Computed values

We ran DFT-PBEsol on the (101) surface of Zr2Al5Ge (space group Cmmm) and found that its work function is 4.08 eV. When Ti$_{3}$Ge$_{2}$Si (space group Pnma) is calculated with DFT-r2SCAN, the shear modulus is 87 GPa and the Young's modulus is 217 GPa.